Computed values

Ca₂In₄S₅O₃ (space group Cm) / hybrid DFT (HSE06) (remark: doubtful: it includes the strain energy of another functional's geometry) / excess enthalpy over a mechanical mixture of Fd3̄m CaIn₂O₄ and Fd3̄m CaIn₂S₄ 73.80 meV/atom